crystal & symmetry & system & functional & remark & result \\
\hline
Rh$_{3}$TbB$_{2}$ & No. 191 & chlorine replacing boron (Cl$_\text{B}$), 1 of 12 replaced & DFT (PBEsol) & - & density of states N(E) averaged over approximately E$_{F}$ ± 0.4 eV 1.337 states/eV per atom; spin polarisation in the vicinity of the Fermi level -70.14 %; net spin magnetisation per cell 35.89 μ_B; highest spin moment of any atom 5.901 μ_B \\
Al$_{2}$Ga$_{4}$Ca$_{3}$ & No. 12 & neutral oxygen interstitial defect (O$_\text{i}$), 27-site supercell & hybrid DFT (HSE06) & - & density of states N(E) averaged over approximately E$_{F}$ ± 0.4 eV 0.232 states/eV per atom \\
NbTiHfSi$_{6}$ & No. 8 & neutral silicon vacancy (V$_\text{Si}$) (next to 4 Hf, 1 Nb and 4 Si), 36-site supercell & HSE03 & - & density of states N(E) averaged over approximately E$_{F}$ ± 0.4 eV 0.517 states/eV per atom \\
Mo3WO6 & R3 & - & hybrid DFT (HSE06) & - & density of states N(E) averaged over approximately E$_{F}$ ± 0.4 eV 0.103 states/eV per atom \\
C14 Laves phase Ag$_{2}$K & - & - & HSE12 & - & density of states N(E) averaged over approximately E$_{F}$ ± 0.4 eV 0.263 states/eV per atom \\
Mo$_{3}$Ta & No. 123 & vanadium replacing molybdenum (site 1 of 4), 1 of 24 replaced & DFT (PBEsol) & - & density of states N(E) averaged over approximately E$_{F}$ ± 0.4 eV 0.571 states/eV per atom \\
HfZr4CN4 & I4mm & As substituting for N (site 2 of 4), 1 in 20 & DFT (r2SCAN) & - & density of states N(E) averaged over approximately E$_{F}$ ± 0.4 eV 0.280 states/eV per atom \\
AlCu$_{4}$PtCo & No. 6 & - & DFT-LDA & - & density of states N(E) averaged over approximately E$_{F}$ ± 0.4 eV 0.620 states/eV per atom; spin polarisation in the vicinity of the Fermi level -34.26 %; highest spin moment of any atom 1.486 μ_B \\
VTi$_{3}$GeSi$_{7}$ & No. 3 & neutral titanium vacancy (Vac$_\text{Ti}$) (next to 10 Si), 36-site supercell & DFT (r2SCAN) & - & density of states N(E) averaged over approximately E$_{F}$ ± 0.4 eV 0.391 states/eV per atom \\
Sc$_{6}$O$_{5}$ & No. 12 & - & hybrid DFT (HSE06) & - & density of states N(E) averaged over approximately E$_{F}$ ± 0.4 eV 0.396 states/eV per atom \\
CoLa$_{4}$Sb$_{2}$ & No. 65 & - & DFT (PBEsol) & - & density of states N(E) averaged over approximately E$_{F}$ ± 0.4 eV 0.697 states/eV per atom; polycrystalline shear modulus in the Voigt-Reuss-Hill approximation 23.81 GPa; E$_{Hill}$ 62.28 GPa; max. Γ phonon freq. (computed cell) 155.8 cm-1; polycrystalline Poisson's ratio ν (Hill average) 0.308; speed of sound (longitudinal, polycrystalline) 3.456 km/s \\
Ag5InSn & C2/c & neutral In vacancy, 28-atom cell & HSEsol & - & density of states N(E) averaged over approximately E$_{F}$ ± 0.4 eV 0.243 states/eV per atom \\
VTaHf & No. 156 & - & PBEsol+SOC & - & density of states N(E) averaged over approximately E$_{F}$ ± 0.4 eV 1.409 states/eV per atom; highest spin moment of any atom 0.384 μ_B; highest atom-resolved orbital moment m$_{L}$ in absolute value 0.052 μ_B \\
In$_{2}$AgAu$_{7}$Sb$_{2}$ & No. 12 & - & DFT (r2SCAN) & - & density of states N(E) averaged over approximately E$_{F}$ ± 0.4 eV 0.387 states/eV per atom \\
NiCo$_{3}$Fe$_{3}$ & No. 107 & - & BEEF-vdW & - & density of states N(E) averaged over approximately E$_{F}$ ± 0.4 eV 0.937 states/eV per atom; spin polarisation in the vicinity of the Fermi level -64.88 %; highest spin moment of any atom 2.704 μ_B \\
Al$_{6}$TiSc & No. 123 & - & DFT (r2SCAN) & - & density of states N(E) averaged over approximately E$_{F}$ ± 0.4 eV 0.390 states/eV per atom \\
Pt$_{4}$Ir & No. 87 & - & DFT (r2SCAN) & - & density of states N(E) averaged over approximately E$_{F}$ ± 0.4 eV 1.362 states/eV per atom \\
GaCu$_{3}$Mg$_{2}$ & No. 194 & tin replacing gallium (Sn$_\text{Ga}$), dopant: Sn, 16.7% & MS0 & - & density of states N(E) averaged over approximately E$_{F}$ ± 0.4 eV 0.253 states/eV per atom \\
Cu2Al3 & P-3m1 & Ge substituting for Cu, 1 in 12 & WC & - & density of states N(E) averaged over approximately E$_{F}$ ± 0.4 eV 0.279 states/eV per atom \\
Ga$_{2}$Fe$_{6}$B & No. 157 & - & BEEF-vdW & - & density of states N(E) averaged over approximately E$_{F}$ ± 0.4 eV 0.694 states/eV per atom; spin polarisation in the vicinity of the Fermi level -46.35 %; highest spin moment of any atom 2.439 μ_B \\
PtNb$_{2}$Si$_{2}$ & No. 12 & neutral platinum vacancy (V$_\text{Pt}$), 30-site supercell & r²SCAN+rVV10 & doubtful: the average over energy may be far from the value at the Fermi level itself, and can even change the other way & density of states N(E) averaged over approximately E$_{F}$ ± 0.4 eV 0.377 states/eV per atom \\
Ru$_{6}$TiHfC & No. 216 & - & MS-B86bl & - & density of states N(E) averaged over approximately E$_{F}$ ± 0.4 eV 0.945 states/eV per atom; excess enthalpy over a mechanical mixture of Fm$\bar{3}$m Hf$_{2}$Ru$_{6}$C and Fm$\bar{3}$m Ti$_{2}$Ru$_{6}$C 8.714 meV/atom \\
Sn$_{2}$Nb$_{2}$ZrHf & No. 42 & - & optB86b-vdW & - & density of states N(E) averaged over approximately E$_{F}$ ± 0.4 eV 0.613 states/eV per atom \\
MgLaCuGa & F-43m & - & DFT (PBEsol) & - & density of states N(E) averaged over approximately E$_{F}$ ± 0.4 eV 0.437 states/eV per atom \\